At the r2SCAN with spin–orbit coupling level, BCaO4Sc (P21/m) shows a valence spin splitting of 0.00 meV, a valence spin splitting coefficient α of 0.00 eV Å, a conduction spin splitting of 0.00 meV and a conduction spin splitting coefficient α of 0.00 eV Å.
According to r2SCAN with spin–orbit coupling, Rb2KBi2Cl9 (P321) has a valence spin splitting of 0.00 meV, a conduction spin splitting of 20 meV and a conduction spin splitting coefficient α of 0.25 eV Å.
According to r2SCAN with spin–orbit coupling, Cs5PaS5 (C2) has a valence spin splitting of 4 meV and a conduction spin splitting of 11 meV.
According to r2SCAN with spin–orbit coupling, AuI5Rb2 (I4mm) has a valence spin splitting of 25 meV, a valence spin splitting coefficient α of 0.84 eV Å, a conduction spin splitting of 0.00 meV and a conduction spin splitting coefficient α of 0.13 eV Å.
At the r2SCAN with spin–orbit coupling level, C12H9Cl2N3O4 (P-1) shows a valence spin splitting of 0.00 meV, a valence spin splitting coefficient α of 0.00 eV Å, a conduction spin splitting of 0.00 meV and a conduction spin splitting coefficient α of 0.00 eV Å.
According to r2SCAN with spin–orbit coupling, C5H7NO (P21/c) has a valence spin splitting of 0.00 meV, a valence spin splitting coefficient α of 0.00 eV Å, a conduction spin splitting of 0.00 meV and a conduction spin splitting coefficient α of 0.00 eV Å.
At the r2SCAN with spin–orbit coupling level, C6H15N3O10P2 (P21) shows a valence spin splitting of 0.00 meV and a conduction spin splitting of 0.00 meV.
At the r2SCAN with spin–orbit coupling level, Ag2O11Ta4 (R-3c) shows a valence spin splitting of 0.00 meV, a valence spin splitting coefficient α of 0.00 eV Å, a conduction spin splitting of 0.00 meV and a conduction spin splitting coefficient α of 0.00 eV Å.
According to r2SCAN with spin–orbit coupling, BGaO4Sn (Pnma) has a valence spin splitting of 0.00 meV, a valence spin splitting coefficient α of 0.00 eV Å, a conduction spin splitting of 0.00 meV and a conduction spin splitting coefficient α of 0.00 eV Å.
At the r2SCAN with spin–orbit coupling level, BiGaO8V2 (P-3m1) shows a valence spin splitting of 0.00 meV, a valence spin splitting coefficient α of 0.00 eV Å, a conduction spin splitting of 0.00 meV and a conduction spin splitting coefficient α of 0.00 eV Å.
According to r2SCAN with spin–orbit coupling, Cl6Na2Ti (R-3) has a valence spin splitting of 0.00 meV, a valence spin splitting coefficient α of 0.00 eV Å, a conduction spin splitting of 0.00 meV and a conduction spin splitting coefficient α of 0.00 eV Å.
According to r2SCAN with spin–orbit coupling, Ca3Ge2P4 (P21/c) has a valence spin splitting of 0.00 meV, a valence spin splitting coefficient α of 0.00 eV Å, a conduction spin splitting of 0.00 meV and a conduction spin splitting coefficient α of 0.00 eV Å.
At the r2SCAN with spin–orbit coupling level, AgBr6CsSn (P312) shows a valence spin splitting of 66 meV and a conduction spin splitting of 0.00 meV.
At the r2SCAN with spin–orbit coupling level, Ge2O7Y2 (P-1) shows a valence spin splitting of 0.00 meV, a valence spin splitting coefficient α of 0.00 eV Å, a conduction spin splitting of 0.00 meV and a conduction spin splitting coefficient α of 0.00 eV Å.
At the r2SCAN with spin–orbit coupling level, BiO6Pb2Ta (R-3) shows a valence spin splitting of 0.00 meV, a valence spin splitting coefficient α of 0.00 eV Å, a conduction spin splitting of 0.00 meV and a conduction spin splitting coefficient α of 0.00 eV Å.
At the r2SCAN with spin–orbit coupling level, F5NaS (Pnma) shows a valence spin splitting of 0.00 meV, a valence spin splitting coefficient α of 0.00 eV Å, a conduction spin splitting of 0.00 meV and a conduction spin splitting coefficient α of 0.00 eV Å.
At the r2SCAN with spin–orbit coupling level, CaHP (P21/m) shows a valence spin splitting of 0.00 meV, a valence spin splitting coefficient α of 0.00 eV Å, a conduction spin splitting of 0.00 meV and a conduction spin splitting coefficient α of 0.00 eV Å.
At the r2SCAN with spin–orbit coupling level, LiOsSnTa (F-43m) shows a valence spin splitting of 0.00 meV, a valence spin splitting coefficient α of 0.14 eV Å, a conduction spin splitting of 7 meV and a conduction spin splitting coefficient α of 0.25 eV Å.
According to r2SCAN with spin–orbit coupling, C16H18ClNO2S (P-1) has a valence spin splitting of 0.00 meV, a valence spin splitting coefficient α of 0.00 eV Å, a conduction spin splitting of 0.00 meV and a conduction spin splitting coefficient α of 0.00 eV Å.
According to r2SCAN with spin–orbit coupling, C2H3ClCu2N4S (C2/c) has a valence spin splitting of 0.00 meV, a valence spin splitting coefficient α of 0.00 eV Å, a conduction spin splitting of 0.00 meV and a conduction spin splitting coefficient α of 0.00 eV Å.
According to r2SCAN with spin–orbit coupling, CdRbSe2Tl (C2/m) has a valence spin splitting of 0.00 meV, a valence spin splitting coefficient α of 0.00 eV Å, a conduction spin splitting of 0.00 meV and a conduction spin splitting coefficient α of 0.00 eV Å.
At the r2SCAN with spin–orbit coupling level, Ca3OSi (Imma) shows a valence spin splitting of 0.00 meV, a valence spin splitting coefficient α of 0.00 eV Å, a conduction spin splitting of 0.00 meV and a conduction spin splitting coefficient α of 0.00 eV Å.
At the r2SCAN with spin–orbit coupling level, Au2F8Hg (P4/mcc) shows a valence spin splitting of 0.00 meV, a valence spin splitting coefficient α of 0.00 eV Å, a conduction spin splitting of 0.00 meV and a conduction spin splitting coefficient α of 0.00 eV Å.
According to r2SCAN with spin–orbit coupling, LaTaO4 (P2/c) has a valence spin splitting of 0.00 meV, a valence spin splitting coefficient α of 0.00 eV Å, a conduction spin splitting of 0.00 meV and a conduction spin splitting coefficient α of 0.00 eV Å.
At the r2SCAN with spin–orbit coupling level, AgCl6Li2Rh (R3) shows a valence spin splitting of 70 meV and a conduction spin splitting of 1 meV.
According to r2SCAN with spin–orbit coupling, AlCs2LiP2 (Ibam) has a valence spin splitting of 0.00 meV, a valence spin splitting coefficient α of 0.00 eV Å, a conduction spin splitting of 0.00 meV and a conduction spin splitting coefficient α of 0.00 eV Å.
At the r2SCAN with spin–orbit coupling level, GeInO6Sb (P42nm) shows a valence spin splitting of 0.00 meV and a conduction spin splitting of 0.00 meV.
At the r2SCAN with spin–orbit coupling level, ClHNa2O (P21/m) shows a valence spin splitting of 0.00 meV, a valence spin splitting coefficient α of 0.00 eV Å, a conduction spin splitting of 0.00 meV and a conduction spin splitting coefficient α of 0.00 eV Å.
At the r2SCAN with spin–orbit coupling level, C6H4F2O (P212121) shows a valence spin splitting of 0.00 meV and a conduction spin splitting of 0.00 meV.
According to r2SCAN with spin–orbit coupling, Ba2GeO4 (P21/c) has a valence spin splitting of 0.00 meV, a valence spin splitting coefficient α of 0.00 eV Å, a conduction spin splitting of 0.00 meV and a conduction spin splitting coefficient α of 0.00 eV Å.
At the r2SCAN with spin–orbit coupling level, InK5O4 (Pmmn) shows a valence spin splitting of 0.00 meV, a valence spin splitting coefficient α of 0.00 eV Å, a conduction spin splitting of 0.00 meV and a conduction spin splitting coefficient α of 0.00 eV Å.
According to r2SCAN with spin–orbit coupling, BCuS2 (P21) has a valence spin splitting of 25 meV and a conduction spin splitting of 7 meV.